crystal  system  theory  remark  charge state of lowest formation energy over the whole Si band gap [e]
SiO2 on Si(110)  Si dangling bond (backed by three Si, a centre of the Pb family) with added H near the interface, 0.8 Å into the Si from interface 2  r2SCAN  one site in one model; shallow levels aren't counted; a lower structure may be missing  0.00
a Si dangling bond (backed by two Si and one O) with Sb in place of the Si near the interface of HfO2/SiO2 on Si(001)  0.6 Å into the Si from interface 1, the upper (001) face of Si against SiO2  HSE06  one site in one model; shallow levels aren't counted  0.00